Calculated properties

Crystal, Symmetry, Functional, Remark, Mixing enthalpy with respect to P21 Ni2BiSbAs2 and P21 Ni2BiSbP2 [meV atom⁻¹]
Ni4Bi2Sb2As3P, P1, HSE06, doubtful: it includes the strain energy of another functional's geometry, 1.097